Simulation summary

Q: What does RPBE//rev-vdW-DF2 give for the reaction Ru(MeCp)2* → Ru(cyclo[C(CH2)CHCHCHCH])(MeCp)* + H* on Ru(0001) precovered with 7.5 NH per nm² (1.59 nm² cell) (remark: the layer has a lower arrangement that the search missed; the reactant is unbound in this method, so this means little)?
A: The activation barrier from the adsorbed reactant is 2.06 eV.